Calculated properties

K–Zn pair (neutral atoms, isolated), lowest electronic state found, the interaction energy over the bare nuclei's repulsion by scalar-relativistic r²SCAN (remark: not checked against measurements) -> screening function (1.1 Å apart) 0.00764, screening function (1.2 Å apart) 0.00562, screening function (1.3 Å apart) 0.00416, screening function (1.4 Å apart) 0.00312, screening function (1.5 Å apart) 0.00238, screening function (1.6 Å apart) 0.00186
gaseous Cu(hfac)(OH2), hfac: hexafluoroacetylacetonato by PBE0-D3(BJ) -> shortest Cu-O distance (centre to ligand) 1.855 Å, longest Cu-O distance (centre to ligand) 2.152 Å, intrinsic atomic orbital charge on the central Cu 0.69 e, Bader charge on the central Cu 0.71 e
CHCHCH(ads) on IrSi(011) (b < a < c setting) with outermost Si layer by r²SCAN+rVV10//rev-vdW-DF2 (remark: the same calculation in rev-vdW-DF2 missed its lab check) -> formation energy (against CH4(g) and H2(g)) 3.04 eV
Ag substituting for one Co atom at a depth of 3.0 Å in Co/Si-terminated CoSi(100) by r²SCAN+rVV10 on rescaled rev-vdW-DF2 geometries (remark: the same calculation in rev-vdW-DF2 missed its lab check on pure metals; the slab may have a lower magnetic state) -> segregation energy (from the like site 4.3 Å deep, negative if this site is favored) -0.32 eV
wurtzite GaN with 2.08% Zn on the cation sublattice and 2.08% O on the anion sublattice, stress-free, one quasi-random Ga47ZnN47O cell, single domain by DFT-r2SCAN (remark: the same calculation in r2SCAN+rVV10 missed its lab check) -> piezoelectric constant d33 2.5 pm/V, piezoelectric constant d31 -1.3 pm/V, piezoelectric constant d15 -3.0 pm/V, piezoelectric constant d33,f of a clamped film (along c) 1.87 pm/V
the gas-phase dissociation Ni(allyl)2 → Ni(allyl) + allyl by B2GP-PLYP-D3(BJ)//ωB97X-D3(BJ) (remark: not checked against measurements) -> bond dissociation energy at 0 K 3.92 eV
gaseous SeH(NHMe), name: hydrido(methylamido)selenium by binary-encounter-Bethe (BEB) theory on Hartree-Fock orbitals with an ωB97M-V threshold (remark: not checked against measurements) -> total electron-impact ionization cross section at 10 eV 0.214 Å², total electron-impact ionization cross section at 12 eV 0.795 Å², total electron-impact ionization cross section at 15 eV 1.94 Å², total electron-impact ionization cross section at 20 eV 4.03 Å², total electron-impact ionization cross section at 30 eV 6.96 Å², total electron-impact ionization cross section at 50 eV 9.22 Å²
gaseous TaFCl4, name: tetrachlorofluorotantalum by binary-encounter-Bethe (BEB) theory on Hartree-Fock orbitals with an ωB97M-V threshold (remark: not checked against measurements; Hartree-Fock's electronic state may differ from DFT's) -> total electron-impact ionization cross section at 12 eV 0.0961 Å², total electron-impact ionization cross section at 15 eV 1.12 Å², total electron-impact ionization cross section at 20 eV 4.77 Å², total electron-impact ionization cross section at 30 eV 10.1 Å², total electron-impact ionization cross section at 50 eV 14.6 Å², total electron-impact ionization cross section at 70 eV 15.7 Å²
PCl3 adsorbed on TiN(111) terminated by a NH monolayer that continues the N sublattice, coverage 1.08 per nm², intact by r²SCAN+rVV10 (remark: an idealized termination) -> deformation energy of the surface 0.00 eV, deformation energy of the adsorbate 0.00 eV, interaction energy of the deformed adsorbate and surface -0.42 eV, nonlocal dispersion term of the adsorption energy -0.32 eV, zero-point energy change on adsorption 0.00 eV, highest harmonic wavenumber of the adsorbate 449 cm-1
non-crystalline Al2O3 with 7.2 F atoms per square nanometre, reaction Al(NMe2)2* + F* → Al vacancy + AlF(NMe2)2(g) at a top Al atom (originally bonded to 2 O and 2 F), 1.11 nm² cell by rev-vdW-DF2//r²SCAN+rVV10 (remark: not checked against measurements; a state may be metastable; one patch of a glass that a learned potential made; the surface is metastable, as it has a lower form) -> desorption energy of the etch product 2.68 eV
gas-phase dissociation i-C4H10⁺ → iBu + H⁺, parent molecule: isobutane by ωB97M-V//ωB97X-D3(BJ) (remark: not checked against measurements) -> dissociation energy at 0 K 7.53 eV
gas-phase dissociative electron attachment e⁻ + MnCp(OH) → Mn(OH) + Cp⁻ by PBE0-D3(BJ)//ωB97X-D3(BJ) (remark: not checked against measurements) -> thermochemical threshold energy at 0 K 1.45 eV
4H-silicon carbide, Rh_i center, net spin 2 μB at charge +1 and 1 μB at charge 0, in a metastable form at charge +1 by HISS (remark: such barriers missed their lab check, and real ones can be far lower) -> Marcus capture barrier (hole capture at charge 0) 0.11 eV
β-silicon nitride, V_N-Ge_Si pair, on the N site with 3 Si neighbours at a mean 1.74 Å, net spin 0 μB at charge -1 and 1 μB at charge -2, in a metastable form at charge -1 by DFT-HSE06 -> mass-weighted displacement ΔQ between the charge states (-1/-2) 1.98 amu^½ Å, largest displacement of an atom between the charge states (-1/-2) 0.20 Å
tetragonal P42/nmc ZrO2, clamped to the polar phase's (111) plane at +1% biaxial strain, in its own lowest orientation by DFT-r2SCAN (remark: the same calculation in r2SCAN+rVV10 missed its lab check) -> mean static permittivity (at fixed strain) 64.1, static permittivity normal to the film (at fixed strain, with its fourfold axis at about 55° to the film's normal) 43.6, lowest principal static permittivity (at fixed strain) 17.7, middle principal static permittivity (at fixed strain) 58.8, highest principal static permittivity (at fixed strain) 115.7
one HF molecule + free-standing holey graphene (six-atom ring vacancy, 6 rim atoms each decorated with a single H), at the transition state for passing through by r²SCAN+rVV10 -> distance of its centre of mass from the sheet's mid-plane 0.35 Å, lateral distance of its centre of mass from the defect's centre 0.04 Å, acute angle between the line from the molecule's F to its H and the sheet's normal 49 degrees, Bader charge of the molecule -0.02 e, shortest distance from the molecule's F to the sheet's H 1.92 Å, shortest distance from the molecule's H to the sheet's H 1.75 Å
pristine W(110), reaction HfCp(NMe2)3 → C11H22HfN3* + H* (by C-H scission; HfCp(NMe2)3 = (cyclopentadienyl)tris(dimethylamido)hafnium) at a full inhibitor layer of 1,3-dimethylimidazol-2-ylidene (bound by IMe → C5H7N2* + ½ H2; 3.4 per nm²), 1.48 nm² cell, gas at 10 Pa by transition-state theory on rev-vdW-DF2//r²SCAN+rVV10 (remark: not checked against measurements; an unconfirmed saddle; with estimated vibrations) -> Arrhenius activation energy of the reaction from the adsorbed state (250 °C) 1.79 eV, log10 of the rate constant of the reaction from the adsorbed state in s⁻¹ (250 °C) -9.1, log10 of the reaction probability per collision (250 °C) -22.5
NaHg2 intermetallic [P6/mmm], r2SCAN structure by DFT-HSE06 (remark: the lattice has imaginary phonons at 295 K in one or more functionals) -> mean Fermi velocity 12.7 ×10⁵ m/s
•Ge≡Ge3 defect near the GeO2/Ge(001) interface, 1.5 Å into the Ge from interface 2, total charge +1, reaction: Ge-H → bare Ge + H in a nearby bond by HISS (remark: one path at one site in one model; more than one step, with one saddle converged; the products have a lower arrangement; a carrier stays in the bands, so the reacting atoms have another charge; not checked against measurements) -> reverse barrier 0.56 eV
amorphous In-Ga-Zn oxide (In:Ga:Zn = 1:1:2), O atom (bonded to 2 In, 1 Ga and 1 Zn; 2.91 Å from the defect) at an O vacancy (charge +2; the missing O was bonded to 1 Ga and 2 Zn; nearest metals Zn at 1.9 Å, Zn at 2.1 Å, Ga at 2.6 Å, Ga at 3.1 Å and Zn at 3.2 Å) by HSE06 on r²SCAN geometries (remark: such values missed their lab check; a learned potential made the glass) -> quadrupole coupling C_Q of ¹⁷O 4.03 MHz
pseudomorphic Re overlayer on Mg(0001), 2 monolayers by r²SCAN+rVV10 -> work function 4.84 eV, shortest distance from the first layer to substrate Mg 2.94 Å, magnitude of the top layer's Hirshfeld spin moment per atom 0.00 μB, top layer's d-band centre relative to the Fermi level -1.23 eV
reaction Nb(N(CH3)2)5(g) + 2 SiH4(g) → NbSi2(s) + 5 CH3NCH2(g) + 13/2 H2(g) by RPBE//rev-vdW-DF2 (remark: this method missed its lab check, putting depositions too far uphill) -> electronic reaction energy 3.14 eV, reaction free energy with each gas at 1 bar (200 °C) -3.49 eV, reaction free energy with each gas at 1 bar (300 °C) -4.66 eV, reaction free energy with each gas at 1 bar (400 °C) -5.85 eV
breaking of the Si-N bond by F⁻(aq) in silicon nitride modeled as the cluster Si(NHSiH3)2(NH2)-NH2, 3 further explicit waters, etchant at 1 mol/L, associative path by B3LYP-D4/C-PCM (remark: this method missed its lab check; ωB97M-V's Si-N barriers are far below those from measured etch rates) -> Gibbs energy rise at 25 °C (between the two points that set ωB97M-V's barrier) 68.5 kJ/mol
gas-phase dissociative electron attachment e⁻ + SiH(NMe2) → Si(NMe2) + H⁻ by PBE0-D3(BJ)//ωB97X-D3(BJ) (remark: not checked against measurements) -> thermochemical threshold energy at 0 K 2.46 eV